Calculated properties

* CoNi2Sn2S2 [C2/m]: SevenNet-l3i5 (machine-learned potential) formation energy -0.4 eV per atom
* LaIn$_3$ [Pm$\bar{3}$m], neutral indium vacancy, 32 atoms/cell: DFT (r2SCAN) density of states within about 0.4 eV of the Fermi level 0.474 states/eV per atom
* ordered Cd$_{0.75}$Zn$_{0.25}$S [P$\bar{4}$3m], neutral cadmium self-interstitial, 32 atoms/cell: DFT (r2SCAN) computed widest gap near the Fermi level 1.129 eV, computed gap between filled and empty levels 1.129 eV
* Y$_2$ClF [R3m], (11$\bar{2}$0) surface plane, thickness t = 3.7 Å: DFT-PBE work function 3.1 eV
* WMoB4 [P-3m1], neutral Mo vacancy, 48-atom cell: DFT-PBE density of states within about 0.4 eV of the Fermi level 0.274 states/eV per atom
* YSb (yttrium antimonide) [F$\bar{4}$3m], lanthanum substitutional on yttrium, 1/16 substitution: DFT (r2SCAN) substitution energy -0.2 eV
* InAlCO [P3m1], Sn substituting for In, 1 in 9: DFT (LDA) (remark: doubtful) density of states within about 0.4 eV of the Fermi level 0.084 states/eV per atom
* BaN2 [C2/c], (010) surface, 4.4 Å film: DFT (r2SCAN) density of states within about 0.2 eV of the Fermi level 0.555 states/eV per atom
* Mg$_3$LiAu$_2$ [P$\bar{3}$m1]: WC density of states within about 0.4 eV of the Fermi level 0.285 states/eV per atom
* rock-salt hafnium nitride, (110) surface plane, thickness t = 6.4 Å: DFT-PBE density of states within about 0.2 eV of the Fermi level 0.435 states/eV per atom
* Hf$_2$ZrSe$_6$ [P$\bar{3}$m1], scandium substitutional on zirconium, 1/4 substitution: optB88-vdW computed gap between filled and empty levels 0.000 eV
* Rb$_2$MnS$_2$ [Ibam], gold substitutional on manganese, 1/6 substitution: DFT (r2SCAN) (remark: not the ground state) net spin moment of the cell 24 μB, largest spin moment on one atom 4.152 μB
* RbSnBr3 [R-3m]: HSE06@PBE computed band gap 1.0 eV
* NiAs-type ZrTe [P63/mmc], (10-10) surface, 6.4 Å film: DFT-PBEsol surface energy 0.7 J/m²
* NiBi$_2$ [C2/m], (001) surface plane, thickness t = 21.8 Å: DFT (LDA) (remark: doubtful: it includes the strain energy of another functional's geometry) surface energy 0.5 J/m²
* PbSnSe2 [P1]: DFT-PBEsol computed gap between filled and empty levels 0.031 eV
* Rb$_2$S (rubidium sulfide) [Pnma], (010) surface plane, thickness t = 5.0 Å: DFT-PBEsol surface energy 0.2 J/m²
* OsSi (osmium monosilicide) [R3], iridium substitutional on osmium (site 2 of 2), doped with 12.5% iridium and biaxially strained by +1% in the (111) plane: DFT-PBEsol lattice constant a 6.774 Å, lattice constant c 8.209 Å, mean distance from the doped site to its 4 nearest neighbours 2.430 Å, change in volume per atom 0.279 %
* BiSbTe3 [P21/m], sheet, 1 layer: PBE+D3(BJ) mean distance to the nearest neighbour 3.024 Å, height between the outermost atoms 7.509 Å, lattice constant a 4.285 Å, lattice constant b 7.439 Å
* HfOS (hafnium oxysulfide) [P2$_1$3], neutral hafnium vacancy, 24 atoms/cell: DFT-PBE net spin moment of the cell 0.099 μB, largest spin moment on one atom 0.039 μB
* Fe2CoAu [Pmmm], (110) surface, 8.7 Å film: DFT-PBE mean distance to the nearest neighbour 2.491 Å, distance between the film's outermost nuclei 6.943 Å, shortest distance between two atoms 2.385 Å
* Fe$_3$CoPdNi [Amm2], (010) surface plane, thickness t = 7.4 Å: r2SCAN+rVV10 magnetic moment 2.0 μB per atom
* CdHgZnSe$_3$ [P3m1]: hybrid DFT (HSE06) computed smallest direct gap 0.790 eV
* ordered Hf$_{0.2}$Zr$_{0.6}$Ti$_{0.2}$N [R3m]: DFT (LDA) lattice constant a 3.149 Å, lattice constant c 38.46 Å